L12 Pt3Ga (Pm-3m), r2SCAN structure | HSE06 + Boltzmann transport with a constant mean free path (remark: the same calculation in r2SCAN missed its lab check; the lattice has imaginary phonons at 295 K in one or more functionals) | effective carrier density derived from the magnitude of the averaged Hall coefficient at 295 K 3.10 ×10²² cm⁻³ | Hall mobility μ<sub>H</sub> at 295 K per nanometer of mean free path 1.75 cm²/Vs
La<sub>2</sub>Rh<sub>2</sub>Cd (P4/mbm), DFT-r2SCAN optimised crystal structure | r²SCAN+SOC + Boltzmann transport with a constant mean free path (remark: the same calculation in r2SCAN missed its lab check) | effective carrier density derived from the magnitude of the averaged Hall coefficient at 295 K 2.13 ×10²² cm⁻³ | Hall mobility μ<sub>H</sub> at 295 K per nanometer of mean free path 1.20 cm²/Vs
Ca2SnGe2 (P4/mbm), r2SCAN structure | HSE06 + Boltzmann transport with a constant mean free path (remark: the same calculation in r2SCAN missed its lab check) | effective carrier density derived from the magnitude of the averaged Hall coefficient at 295 K 3.67 ×10²² cm⁻³ | Hall mobility μ<sub>H</sub> at 295 K per nanometer of mean free path 0.880 cm²/Vs
AuBe5 (F-43m), r2SCAN structure | LAK + Boltzmann transport with a constant mean free path (remark: the same calculation in r2SCAN missed its lab check) | effective carrier density derived from the magnitude of the averaged Hall coefficient at 295 K 4.37 ×10²² cm⁻³ | Hall mobility μ<sub>H</sub> at 295 K per nanometer of mean free path 1.07 cm²/Vs
cementite-type Pd<sub>3</sub>P, structure optimized with r2SCAN, axes chosen so that b > a > c | r²SCAN+SOC + Boltzmann transport with a constant mean free path (remark: the same calculation in r2SCAN missed its lab check) | effective carrier density derived from the magnitude of the averaged Hall coefficient at 295 K 34.7 ×10²² cm⁻³ | Hall mobility μ<sub>H</sub> at 295 K per nanometer of mean free path 0.0992 cm²/Vs
HfNiP (Pnma), geometry optimized at the r²SCAN level, axis convention b < a < c | r²SCAN + Boltzmann transport with a constant mean free path (remark: this method missed its lab check; the bands' parts of the mean Hall coefficient nearly cancel, so unequal scattering could change even its sign) | effective carrier density derived from the magnitude of the averaged Hall coefficient at 295 K 3.50 ×10²² cm⁻³ | Hall mobility μ<sub>H</sub> at 295 K per nanometer of mean free path 0.864 cm²/Vs
KCu4Se3 (P4/mmm), r2SCAN structure | PBEsol + Boltzmann transport with a constant mean free path (remark: the same calculation in r2SCAN missed its lab check; so anisotropic that a polycrystal's value can lie far from the mean) | effective carrier density derived from the magnitude of the averaged Hall coefficient at 295 K 0.621 ×10²² cm⁻³ | Hall mobility μ<sub>H</sub> at 295 K per nanometer of mean free path 3.11 cm²/Vs
Sc<sub>3</sub>OsC<sub>4</sub> (C2/m), relaxed using the r2SCAN functional, b the shortest axis and a the longest | r²SCAN+SOC + Boltzmann transport with a constant mean free path (remark: the same calculation in r2SCAN missed its lab check; may not be converged; so anisotropic that a polycrystal's value can lie far from the mean) | effective carrier density derived from the magnitude of the averaged Hall coefficient at 295 K 0.671 ×10²² cm⁻³ | Hall mobility μ<sub>H</sub> at 295 K per nanometer of mean free path 2.90 cm²/Vs
Cr3Si-type Mo<sub>3</sub>Pt, DFT-r2SCAN optimised crystal structure | HSE06 + Boltzmann transport with a constant mean free path (remark: the same calculation in r2SCAN missed its lab check; the lattice has imaginary phonons at 295 K in one or more functionals) | effective carrier density derived from the magnitude of the averaged Hall coefficient at 295 K 36.9 ×10²² cm⁻³ | Hall mobility μ<sub>H</sub> at 295 K per nanometer of mean free path 0.170 cm²/Vs
L12 Zr<sub>3</sub>In, DFT-r2SCAN optimised crystal structure | r²SCAN + Boltzmann transport with a constant mean free path (remark: this method missed its lab check) | effective carrier density derived from the magnitude of the averaged Hall coefficient at 295 K 1.70 ×10²² cm⁻³ | Hall mobility μ<sub>H</sub> at 295 K per nanometer of mean free path 2.46 cm²/Vs
Pt<sub>5</sub>HgP (P4/mmm), DFT-r2SCAN optimised crystal structure | LAK + Boltzmann transport with a constant mean free path (remark: the same calculation in r2SCAN missed its lab check) | effective carrier density derived from the magnitude of the averaged Hall coefficient at 295 K 1.70 ×10²² cm⁻³ | Hall mobility μ<sub>H</sub> at 295 K per nanometer of mean free path 2.29 cm²/Vs
Ca<sub>3</sub>Al<sub>2</sub>Ge<sub>2</sub> (Immm), r2SCAN-relaxed structure, a < b < c | r²SCAN+SOC + Boltzmann transport with a constant mean free path (remark: the same calculation in r2SCAN missed its lab check; so anisotropic that a polycrystal's value can lie far from the mean) | effective carrier density derived from the magnitude of the averaged Hall coefficient at 295 K 2.57 ×10²² cm⁻³ | Hall mobility μ<sub>H</sub> at 295 K per nanometer of mean free path 0.638 cm²/Vs